Crystal & Case & Method & Remark & Result \\
\hline
Si-segregated Cu(001)/TiN(001) coincidence interface & 0.83 nm² of interface per solute atom, surface cell ratio 13:9, relative rotation 33.7°, residual TiN strain 1.5% / 1.5% & RPBE & the same calculation in r2SCAN missed its lab check; an idealized interface, with no sites tried inside the TiN & Rice-Wang ΔW$_{sep}$ per solute, solute retained on the cleaved Cu surface (< 0 embrittling) 0.13 eV \\
SiH3N(CH3)2 adsorbed on Si-terminated PtSi(011) (axes b < a < c) precovered with 3.8 CH2CHCH2 per nm² & lateral cell area: 1.58 nm² & rev-vdW-DF2 & - & net Bader charge of the adsorbate 0.00 e; work function shift upon adsorption -0.13 eV; highest harmonic wavenumber of the adsorbate 3000 cm⁻¹ \\
4H-silicon carbide & Ca at the C position, 4H structure, Ca displaced from the hexagonal carbon site on relaxation, defect charge +2, 1×10²⁰ defects per cm³, excluding scattering by free carriers & HSE06 (partly with r²SCAN force constants) + T-matrix and Boltzmann transport & the same calculation in r2SCAN missed its lab check on dopants that give free carriers; the defect's scattering is probably a little low; rough, as its electronic state depends on the k-points & average phonon-defect relaxation rate 1/τ at 2 THz, force-constant change only 0.92 ns⁻¹; average phonon-defect relaxation rate 1/τ at 3 THz, force-constant change only 8.1 ns⁻¹; average phonon-defect relaxation rate 1/τ at 4 THz, force-constant change only 97 ns⁻¹; average phonon-defect relaxation rate 1/τ at 6 THz, force-constant change only 180 ns⁻¹; average phonon-defect relaxation rate 1/τ at 8 THz, force-constant change only 180 ns⁻¹; average phonon-defect relaxation rate 1/τ at 12 THz, force-constant change only 170 ns⁻¹ \\
reaction Rh(EtCp)(cod)* → Rh(cyclo[C(CHCH3)CHCHCHCH])(cod)* + H* on Rh(211) precovered with 11.2 H per nm² & 1.78 nm² cell, cod: 1,5-cyclooctadiene & rev-vdW-DF2 & this method missed its lab check on clean surfaces' barriers; an adsorbate's ring lies on the surface, and has nearly left its metal & reaction barrier measured from the adsorbed reactant 0.68 eV \\